Simulation summary

DFT (PBEsol) run on cesium potassium fluoride (CsK2F3) (space group P-3m1) finished: C33 = 45.79 GPa, C44 = 19.50 GPa, Poisson's ratio (Voigt–Reuss–Hill average) = 0.283, vL (polycrystal) = 3.795 km s⁻¹, S-wave velocity of the polycrystalline material = 2.088 km s⁻¹, Debye temperature from elastic constants = 250.7 K
DFT (PBEsol) run on cesium lithium scandium bromide (CsLi2ScBr6) (space group R-3) finished: C33 = 22.22 GPa, C44 = 4.34 GPa, Poisson's ratio (Voigt–Reuss–Hill average) = 0.280, vL (polycrystal) = 2.613 km s⁻¹, S-wave velocity of the polycrystalline material = 1.444 km s⁻¹, Debye temperature from elastic constants = 149.2 K
HSE03 run on titanium tantalum antimonide (TiTaSb) (space group I4/mmm) finished: C33 = 293.2 GPa, C44 = 35.77 GPa, Poisson's ratio (Voigt–Reuss–Hill average) = 0.362
HSEsol run on intermetallic Ba2Mg3Al (space group R-3m) finished: C33 = 48.25 GPa, C44 = 16.88 GPa, Poisson's ratio (Voigt–Reuss–Hill average) = 0.250, vL (polycrystal) = 3.823 km s⁻¹, S-wave velocity of the polycrystalline material = 2.208 km s⁻¹, Debye temperature from elastic constants = 232.8 K